Calculated properties

Task: estimate the MACE-MPA-0 (machine-learned potential) result for a two-dimensional structure of Na<sub>2</sub>ReI<sub>4</sub>Br<sub>2</sub> (remark: doubtful: the cell and its end members may not have kept one structure).
Answer: energy of mixing from Na2ReI6 and Na2ReBr6 as such sheets -1.863 meV/atom